Computed values

Q: What does DFT (PBEsol) give for Sc$_{5}$Se$_{8}$ (C2/m)?
A: The formation energy is -1.59 eV/atom.

Q: What does r2SCAN meta-GGA give for a Ni$_{2}$PrP$_{2}$(001) slab (I4/mmm) (no spin)?
A: The surface energy σ is 1.29 J/m².

Q: What does r2SCAN meta-GGA give for GdAl$_2$Ge$_2$(10$\bar{1}$2) surface (P$\bar{3}$m1)?
A: The surface energy σ is 0.75 J/m².

Task: estimate the r2SCAN meta-GGA result for Pt$_{5}$BaSi$_{2}$ (Immm).
Answer: cell volume per atom 17.8 A^3/atom

Task: estimate the r2SCAN meta-GGA result for Hg2Mo2O7 (P2/c).
Answer: G 26 GPa and elastic modulus (E) 68 GPa

Task: estimate the HSE06 hybrid DFT result for GaNiEr$_{3}$S$_{7}$ (P6$_{3}$) (remark: 4f levels left out).
Answer: computed band-gap energy 2.78 eV

Task: estimate the G0W0@r²SCAN result for MgSrBaTeO$_{6}$ (F-43m).
Answer: computed G₀W₀ quasiparticle band gap 5.09 eV

Q: What does r²SCAN+rVV10 give for chalcopyrite cadmium germanium diarsenide?
A: The (001) surface energy (lowest-energy termination) is 0.777 J/m².

Q: What does r2SCAN meta-GGA give for Ni$_{7}$Li$_{5}$O$_{12}$ (P1)?
A: The volumetric mass density is 5.21 g/cm^3, the signed distance to the hull of all other phases (positive above) is 23 meV per atom, the atomisation energy per atom is 4.58 eV/atom and the electronic DOS g(E$_{F}$) is 0.16 per eV per atom.

Task: estimate the vdW-DF3-opt2 result for Ga$_{2}$HgTe$_{2}$ (R-3m).
Answer: net magnetization 0.00 μ_B/atom

Task: estimate the r²SCAN+U result for a NiMgSiO$_{4}$(110) slab (Imma).
Answer: surface energy σ 1.85 J/m²

Task: estimate the r2SCAN meta-GGA result for oxygen at an interstitial site in NiHf$_{2}$As (P2$_{1}$/m).
Answer: binding energy (BE) of one additional O atom 3.63 eV, relaxation volume Ω$_{rel}$ of an interstitial oxygen atom 6.3 Å3 and difference in total cell magnetic moment (with minus without one interstitial O atom) 0.00 μ_B

Task: estimate the the study of a defect (r²SCAN, against HSE06's band edges) result for copper at an interstitial site in ZrCa$_{2}$O$_{4}$ (Pbam).
Answer: E$_{form}$ (mid-gap Fermi level, growth conditions favoring the defect) 2.75 eV and Cu_i formation energy (E$_{F}$ at midgap, elemental Cu reference) 2.75 eV

Q: What does r²SCAN+rVV10 give for UNaCl$_{6}$ (C2/m) (remark: the magnetic order is undecided)?
A: The maximum local moment m$_{max}$ is 1.09 μ_B, the volume magnetization μ$_{0M}$ is 0.05 T and the energetic preference for ferromagnetism over the lowest-lying alternative ordering is 0.0 meV per magnetic atom.

Q: What does r2SCAN meta-GGA give for BaAl2O(BO3)2 (R32)?
A: The G is 29 GPa and the elastic modulus (E) is 80 GPa.

Task: estimate the r2SCAN meta-GGA result for silver at an interstitial site in alpha-strontium metasilicate (C2/c).
Answer: binding energy (BE) of one additional Ag atom -3.11 eV, relaxation volume Ω$_{rel}$ of an interstitial silver atom 11.5 Å3 and difference in total cell magnetic moment (with minus without one interstitial Ag atom) 1 μ_B

Q: What does r2SCAN meta-GGA give for Ni$_{8}$Ge (I4/mmm)?
A: The net magnetization is 0.46 μ_B/atom.

Q: What does r2SCAN meta-GGA give for a CuHf$_{2}$Si$_{4}$(101) slab (Cmcm)?
A: The surface energy σ is 1.90 J/m².

Task: estimate the r2SCAN meta-GGA result for Zr2Be2In (P4/mbm).
Answer: cell volume per atom 16.7 A^3/atom

Q: What does r2SCAN meta-GGA give for AuCu3-type Tl$_{3}$Y?
A: The G is 18 GPa and the elastic modulus (E) is 50 GPa.

Task: estimate the a search for surface states (r²SCAN+rVV10) result for AgZn2InTe4 (I-4).
Answer: computed energy range of the band gap covered by surface states 0.00 eV, computed energy by which filled surface states extend into the bandgap 0.00 eV and computed band gap narrowing due to unoccupied surface states 0.00 eV

Task: estimate the r²SCAN+U result for Mo2O(PO4)2 (Pnma).
Answer: cell volume per atom 13.7 A^3/atom

Q: What does r²SCAN+D4 give for Ge$_{2}$SeS (P2$_{1}$/m)?
A: The cell volume per atom is 22.6 A^3/atom.

Q: What does r²SCAN+U+rVV10 give for MnSr$_{2}$Cl$_{6}$ (P2$_{1}$/c)?
A: The G is 15 GPa and the elastic modulus (E) is 39 GPa.

Q: What does DFT (PBEsol) give for NaTl-type LiZn (Fd-3m)?
A: The G is 30 GPa and the elastic modulus (E) is 75 GPa.

Q: What does r²SCAN+U give for V$_{4}$CaO$_{9}$ (P4/n)?
A: The ΔG_OH* is -0.30 eV, the η$_{OER}$ is 1.45 V, the ΔG_O* − ΔG_OH* is 0.77 eV and the unsigned offset of the step free energy ΔG(OH → O) from 1.6 eV is 0.83 eV.

Task: estimate the r2SCAN meta-GGA result for the neutral oxygen vacancy in orthorhombic lanthanum orthoferrite.
Answer: net magnetic moment of the vacancy supercell relative to the pristine supercell 0.00 μ_B

Q: What does r2SCAN meta-GGA give for PrFeCo4 (P-6m2) (remark: 4f moments left out)?
A: The maximum local moment m$_{max}$ is 2.91 μ_B, the volume magnetization μ$_{0M}$ is 1.20 T, the magnitude of the spin polarization at the Fermi level is 54 % and the energetic preference for ferromagnetism over the lowest-lying alternative ordering is 73 meV per magnetic atom.

Q: What does r2SCAN meta-GGA give for PbCo$_{15}$Mg$_{16}$Ge$_{16}$ (I-42m)?
A: The G is 47 GPa and the elastic modulus (E) is 119 GPa.

Task: estimate the r2SCAN meta-GGA result for the (103) surface of RuRh2 (I4/mmm).
Answer: surface energy σ 2.44 J/m²

Task: estimate the r2SCAN meta-GGA result for Ti$_{5}$Se$_{4}$ (I4/m).
Answer: formation energy -1.18 eV/atom

Task: estimate the r2SCAN meta-GGA result for a L12 Ir$_{3}$Ti(110) slab.
Answer: surface energy σ 3.01 J/m²